Computed values

Experiment gives Y2O3 (Ia-3) a static permittivity of 15 (gate dielectric). DFT-PBEsol gives A-type Y2O3 ((0001) in-plane biaxial strain of +2.4%, no out-of-plane cell relaxation) a static dielectric constant of 24.8. DFT-PBEsol gives In2Al2P3As (R3m) ([0001] axis strained uniaxially by +1%) (remark: doubtful) a static dielectric constant of 12.7. DFT-r2SCAN predicts that Bi2InO4F (C2/m) has a static dielectric constant of 37.0. DFT-PBEsol predicts that CsK4CuO2Se (P4/mmm) (remark: doubtful) has a static dielectric constant of 9.0. DFT-PBEsol predicts that NaBC (P63/mmc) ((0001)-plane biaxial strain: +1.5%) (remark: doubtful) has a static dielectric constant of 12.1. r2SCAN+D3(BJ) gives K3CuO2 (Ibam) a static dielectric constant of 10.1. DFT-PBEsol predicts that YSbO3 (R3m) (at 1.5 GPa) has a static dielectric constant of 9.0. DFT-r2SCAN predicts that MgZn5S4Se2 (P3m1) ((0001)-plane biaxial strain: +2%) has a static dielectric constant of 8.9. DFT-PBEsol gives CaO2 (Pa-3) a static dielectric constant of 10.3. DFT-PBEsol predicts that Li2HgBr2I2 (P1) has a static dielectric constant of 7.3. DFT-r2SCAN gives YZn3InO6 (R3m) a static dielectric constant of 14.8. DFT-PBEsol gives LaAl2GaN4 (Pmm2) a static dielectric constant of 15.2. As measured, La2Zr2O7 (Fd-3m) has a static permittivity of 25 (ceramic). r2SCAN+D3(BJ)-ATM predicts that La2Zr2O7 (C2/m) has a static dielectric constant of 11.9. DFT-r2SCAN predicts that kesterite-type Li2CuPS4 has a static dielectric constant of 7.6. DFT-PBEsol gives ScInW2O8 (P-3m1) (at 8 GPa) a static dielectric constant of 11.2. DFT-PBEsol predicts that KAsF6 (R-3) (-3% uniaxial strain along [0001]) has a static dielectric constant of 7.0. DFT-r2SCAN predicts that K4AuI2Cl (P2/m) has a static dielectric constant of 5.4. In the lab, AlNbO4 (C2/m) shows a static permittivity of 12 (ceramic, microwave frequency). DFT-r2SCAN predicts that AlNbO4 (I-4m2) (initial space group Imm2) has a static dielectric constant of 21.8. r2SCAN+D3(BJ)-ATM predicts that BaMgLi2V2O8 (P-3) has a static dielectric constant of 9.5. DFT-PBEsol gives Al4CN2O (I-42m) a static dielectric constant of 9.9. DFT-PBEsol predicts that Sc2In2YN5 (R3m) has a static dielectric constant of 46.0. Experiment gives unstrained ZnS (phase not stated) a static permittivity of 8.7. DFT-r2SCAN predicts that ZnS (R3m) (lattice parameters set to ZnSe values) has a static dielectric constant of 11.2. PBEsol+D3(BJ)-ATM predicts that Na2LiN9 (C2/m) has a static dielectric constant of 6.9. DFT-r2SCAN gives KC4N3 (P-1) a static dielectric constant of 3.7.